Calculated properties

According to r²SCAN with HSE06 band edges, cobalt replacing tantalum (CoTa) in M-HoTaO₄ (remark: 4f levels left out) has a transition level above valence band (+2/0) of 1.05 eV and a transition level below conduction band (+2/0) of 4.66 eV.